Computed values

## Ge<sub>2</sub>O<sub>3</sub>Zn in No. 11, fixed Sn<sub>2</sub>ZnO<sub>3</sub> cell
rev-vdW-DF2 results
reciprocal of the direction-averaged inverse hole effective mass: 3.132 m₀

## Ba3ZrSn2O9 in P4/mmm, at 3 GPa
PBEsol results
reciprocal of the direction-averaged inverse hole effective mass: 1.786 m₀

## red lead in No. 55, at 6 GPa
PBEsol results
reciprocal of the direction-averaged inverse hole effective mass: 0.282 m₀

## F<sub>2</sub>GaH<sub>4</sub>Lu in No. 139
HSE06 results
remark: doubtful
reciprocal of the direction-averaged inverse hole effective mass: 0.496 m₀

## Cu3TaS3Te in R3m, +1% uniaxial strain along [1-100]
PBEsol results
reciprocal of the direction-averaged inverse hole effective mass: 0.582 m₀
elastic strain energy: 0.359 meV/atom
uniaxial stress σ (positive in tension): 0.601 GPa

## BaHISe in No. 186, fixed BaHSI cell
r2SCAN results
remark: doubtful
reciprocal of the direction-averaged inverse hole effective mass: 1.990 m₀

## Ge3SiC4 in P-6m2, +1% uniaxial strain along [11-20]
HLE16 results
reciprocal of the direction-averaged inverse hole effective mass: 0.951 m₀

## C<sub>8</sub>H<sub>8</sub>N<sub>2</sub>S<sub>2</sub> in No. 15, at 3 GPa
HSE06+D3 results
remark: doubtful
reciprocal of the direction-averaged inverse hole effective mass: 1.650 m₀